{"formula": "zircon (ZrSiO₄)", "case": "Al_Si", "xc": "DD-RSH-CAM", "off-center distance of the Al dopant, charge state +1 [Å]": 0.26}